{"formula": "marcasite FeTe2(100)", "sg": "Pnnm", "case": "top layer Te, then Fe", "xc": "r²SCAN", "surface energy [J/m²]": 1.19}
{"formula": "Ga9Pt2Y3(100)", "sg": "Immm", "case": "top layer Ga9Pt2Y3, then Ga9Pt2Y3", "xc": "r²SCAN", "surface energy [J/m²]": 1.27}
{"formula": "MnNaK2O4(111)", "sg": "Fddd", "case": "top layer O, then K and MnO", "xc": "r2SCAN+U", "surface energy [J/m²]": 0.56}
{"formula": "monoclinic Gd2O3", "sg": "C2/m", "case": "(100) surface, ending in half a plane of O over GdO", "xc": "r²SCAN", "surface energy [J/m²]": 1.18}
{"formula": "NiAlCr4S8", "sg": "F-43m", "case": "(310) surface, ending in NiCrS2 (out of NiAlCr2S4) over half a plane of Cr2S4, AlCrS2 (out of NiAlCr2S4) and Cr2S4", "xc": "r²SCAN", "surface energy [J/m²]": 0.78}
{"formula": "La3P2Te(0001)", "sg": "P-3m1", "case": "top layer half a layer of Te, then La", "xc": "r2SCAN+rVV10", "surface energy [J/m²]": 1.17}
{"formula": "C12H10N2O4SZn", "sg": "C2/c", "case": "(011) surface, ending in H (out of CH3) over N (out of HNO), CH (out of C2H), C (out of C2H), H, HO (out of HNO), CH2 (out of CH3) and H", "xc": "r2SCAN+rVV10", "surface energy [J/m²]": 0.45}
{"formula": "Bi2SO10Te2(100)", "sg": "C2/c", "case": "top layer O, then O and Bi", "xc": "r²SCAN", "surface energy [J/m²]": 0.49}